Calculated properties

With DFT-r2SCAN, we obtain for PdFeHf2Sb2 (space group I-42d) an electrons per atom (filled shells, Sb 5s) of 1.5, a band centre from the valence band top (filled shells, Sb 5s) of -10.25 eV, an electrons per atom (filled shells, Sb 5p) of 3.6 and a band centre from the valence band top (filled shells, Sb 5p) of -3.66 eV.